First-principles data

[r2SCAN] TaGeSi (P4/nmm): Drude plasma frequency = 4.23 eV, vF,rms = 5.18 ×10⁵ m/s, product of resistivity and mean free path = 14.9 ×10⁻¹⁶ Ω m², minimum plasma frequency = 3.06 eV, maximum Drude plasma frequency = 4.71 eV, resistivity–mean free path product along the best axis = 12.2 ×10⁻¹⁶ Ω m²
[HSE06] Ca2BiPtO6 (P21/c): theoretical bandgap energy = 0.33 eV
[r²SCAN + spin-orbit coupling] Na2VO2(PO4) (P21/c): hole-band spin splitting = 0.00 meV, valence-band spin-splitting constant = 0.00 eV Å, magnitude of the conduction-band spin splitting = 0.00 meV, conduction band spin splitting parameter αc = 0.00 eV Å
[r2SCAN] Zr2Pd2Ga3 (C2/m): width of the hyperbolic region = 0.00 eV, ⟨ε2^inter⟩ (800–2500 nm) = 35
[HSE06] Ba6Bi3O (Cmc21): theoretical bandgap energy = 0.00 eV
[r2SCAN] FeCuZn6 (P4/mmm): nearest-neighbour Cu–Zn distance = 2.64 angstrom, nearest-neighbour spacing d(Zn–Zn) = 2.64 angstrom, nearest-neighbour Fe–Zn distance = 2.65 angstrom
[r2SCAN] Sc2Hf3Al (Cmmm): interband contribution to ε2 at 0.5 eV = 75, interband contribution to ε2 at 0.75 eV = 55, interband contribution to ε2 at 1 eV = 42, interband contribution to ε2 at 1.25 eV = 36, interband contribution to ε2 at 1.5 eV = 34, interband contribution to ε2 at 2 eV = 16
[r2SCAN] MgNbRhZn (F-43m): average volume per atom = 15.6 Å3/atom
[r2SCAN] BaPtN (P42/mmc): average volume per atom = 21.0 Å3/atom
[r2SCAN] La3NiZn (C2/m): volume-normalized absorption cross section of a small nanosphere in water (400–700 nm) = 15 μm²/μm³, volume-normalized absorption cross section of a small nanosphere in water (700–1350 nm) = 3.8 μm²/μm³
[r2SCAN] CsErP2O7 (P21/c): occupation n_5p per Cs atom = 6.0, occupied Cs 5p band center relative to the valence band maximum = -5.99 eV, occupation n_5d per Er atom = 1.2, occupied Er 5d band center relative to the valence band maximum = -3.43 eV, occupation n_3p per P atom = 1.1, occupied P 3p band center relative to the valence band maximum = -4.96 eV
[r2SCAN] NaLaEuH6 (P3): in-plane (ab) electron effective mass = 1.2 m₀, conduction-band effective mass along c = 0.70 m₀